Calculated properties

(110)-oriented TaZnSbO6 surface [No. 102]
functional: r2SCAN
ionization potential (IP): 7.50 eV

(102)-oriented InBe2PN4 surface [No. 121]
functional: r2SCAN+rVV10
ionization potential (IP): 5.48 eV

(110)-oriented double perovskite MoNiBa2O6 surface
functional: r2SCAN+U
ionization potential (IP): 5.70 eV

(101)-oriented Sc2Mg2Ba3As2O5 surface [No. 139]
functional: r2SCAN
ionization potential (IP): 2.85 eV

(112)-oriented ordered Na3Sb0.5P0.5 surface [No. 141]
functional: r2SCAN
ionization potential (IP): 2.66 eV

(010)-oriented Nb2BaO6 surface [No. 55]
functional: r2SCAN
ionization potential (IP): 5.68 eV

(112)-oriented ThCeO4 surface [No. 141]
functional: r2SCAN
ionization potential (IP): 6.29 eV

(10-1)-oriented VGaF5 surface [No. 15]
functional: r2SCAN+U
ionization potential (IP): 4.69 eV

(111)-oriented RuCa2H6 surface [No. 225]
functional: r2SCAN+rVV10
ionization potential (IP): 4.10 eV

Th3HfO8 [P21/c], (41-1) surface
functional: r2SCAN
ionization potential (IP): 6.11 eV

(010)-oriented GaCsTe2 surface [No. 15]
functional: r2SCAN
ionization potential (IP): 4.51 eV

(041)-oriented ReCaB4 surface [No. 55]
functional: r2SCAN
ionization potential (IP): 4.17 eV